Mg4La2PtLi [Amm2, No. 38] by DFT (r2SCAN) => θD from elastic constants 242.7 K
MnIr4CuCd2 [P4/mmm, No. 123] by PET-OMat-S (machine-learned potential) => elastic modulus C44 65.43 GPa, Γ-point frequency of the computational cell's topmost phonon branch 223.1 1/cm, isotropic Poisson ratio (VRH) 0.346, longitudinal sound velocity vl (polycrystalline) 4.065 km s⁻¹, speed of sound (shear waves, polycrystal) 1.974 km s⁻¹, θD from elastic constants 265.9 K